| crystal | space group | method | calculated E_gap [eV] |
|---|---|---|---|
| CuInSiSe4 | I-4 | HSE | 2.19 |